Computed values

Y5In4Ga (No. 123) | DFT (r2SCAN) | plasma frequency 3.44 eV | Fermi-surface rms average of vF 5.14 ×10⁵ m/s | bulk resistivity × electron mean free path 25.8 ×10⁻¹⁶ Ω m² | lowest plasma frequency ωp 2.71 eV | ħω_p (max) 3.75 eV | ρλ product along the best axis 22.0 ×10⁻¹⁶ Ω m²